DFT results

* (Cr_WV_S) pair in suspended monolayer 2H-WS2: rev-vdW-DF2 most stable charge with Fermi level in mid gap 0.00 e